{"formula": "niobium nitride (Nb4N3)", "sg": "#139", "case": "vacancy-assisted iridium migration, on Nb's site, paired with a vacancy of Nb, rich limits set by the pure elements or spontaneous vacancies, ignoring other compounds", "xc": "RPBE on r2SCAN geometries", "remark": "the same calculation in r2SCAN missed its lab check; diffusion in real samples may be far faster", "Q with thermal equilibrium vacancies (Nb-rich limit) [eV]": 4.28, "Q with thermal equilibrium vacancies (N-rich limit) [eV]": 2.91}